Computed values

| crystal | symmetry | case | functional | remark | result | measured |
|---|---|---|---|---|---|---|
| monoclinic Y₅Ge | C2/m | - | DFT-PBEsol | - | average Ge-site bond length (6 nearest neighbors) 2.856 Å | - |
| LiVN2 | I-42d | - | PET-MAD-S 1.6 (machine-learned potential) | without LO-TO splitting | top zone-centre optical mode 839 cm⁻¹ | - |
| cubic Co₂AlSi | Fm3̄m | +1.6% biaxial strain in the (110) plane | DFT-PBEsol | - | density of states within about 0.2 eV of the Fermi energy 0.372 states/eV per atom; Fermi-surface average of v_F 4.813 10⁵ m/s; spin polarisation near the Fermi level 36.17 %; largest single-site spin moment (m_max) 0.603 μ_B; ΔE vs. the undeformed cell 6.699 meV/atom; average in-plane stress (tensile positive) 6.056 GPa | - |
| monoclinic Ga₄PSb₃ | Cm | -2.4% biaxial strain in the (001) plane | DFT-PBEsol | - | density of states within about 0.2 eV of the Fermi energy 0.037 states/eV per atom; ΔE vs. the undeformed cell 10.57 meV/atom; average in-plane stress (tensile positive) -2.778 GPa | - |
| Ti3Co2Cu3 | P-62m | - | PET-OMat-S (machine-learned potential) | - | B_0 141 GPa | - |
| tetragonal tetrapalladium sulfide (Pd₄S) | P4̄2₁c | -1% uniaxial strain along [110] | PBEsol+DMFT | - | largest long-lived d-shell local moment in the paramagnetic state 0.033 μ_B; instantaneous d-shell moment (maximum over sites) 0.714 μ_B; effective mass enhancement 1.089 | - |
| tetragonal KRb₃Ag₄Se₄ | I4mm | +1.8% shear strain between [001] and [110] | DFT-r2SCAN | - | calculated energy gap 0.95 eV | - |
| 1T-TiSe2 | P-3m1 | +1.5% shear strain between [1-100] and [0001] | PBEsol+DMFT | - | largest long-lived d-shell local moment in the paramagnetic state 0.033 μ_B; instantaneous d-shell moment (maximum over sites) 1.470 μ_B; effective mass enhancement 1.096 | - |
| orthorhombic Fe₆InPb₅ | Imm2 | - | DFT-r2SCAN | - | cell volume per atom 20.2 Å^3/atom | - |
| Ba2Au2CoO2Se2 | I4/mmm | on the lattice of Ba2Ag2CoO2Se2 | rVV10 | - | density of states within about 0.2 eV of the Fermi energy 0.491 states/eV per atom; spin polarisation near the Fermi level -70.13 %; largest single-site spin moment (m_max) 1.943 μ_B | - |
| tetragonal AuGa₂AlAs₄ | I4̄2m | - | DFT-PBEsol | - | density of states within about 0.2 eV of the Fermi energy 0.439 states/eV per atom; C11 69.18 GPa; C12 71.14 GPa; C13 62.77 GPa; C33 105.0 GPa; C44 24.29 GPa | - |
| tetragonal YScCu₂O₂S₂ | P4mm | - | r²SCAN+D3(BJ)-ATM | - | m_e* 1.95 mₑ | - |
| orthorhombic Cd₄SnTe₅ | Imm2 | - | DD-r²SCANH | - | calculated minimum direct band gap 2.041 eV | - |
| tetragonal LaYSn₂ | P4/mmm | on the lattice of LaYAl2 | DFT-PBEsol | - | in-plane ρ_0 × λ (⊥ c) 8.837 10⁻¹⁶ Ω m²; ρλ figure of merit for c-axis transport 10.19 10⁻¹⁶ Ω m² | - |
| orthorhombic WHfO₄ | Imm2 | - | DFT-PBEsol | - | ρ 6.018 g cm⁻³; mean NN distance 1.926 Å; lattice parameter a 3.958 Å; b lattice parameter 6.432 Å; c-axis lattice parameter 9.242 Å; average Hf-site bond length (5 nearest neighbors) 2.020 Å | - |
| GaN | P42/mnm | - | r²SCANh | - | calculated energy gap 3.04 eV | GaN (2H, P63mc): band gap = 3.39 eV (direct) |